Computed values

When Au_i in diamond cubic silicon (space group Fd-3m) (charge state +1) is calculated with r2SCAN (remark: rough, as an atom is too loosely held to be harmonic), the Au–Si bond-stretching force constant (6 nearest Si neighbours) is 5.9 eV/Å².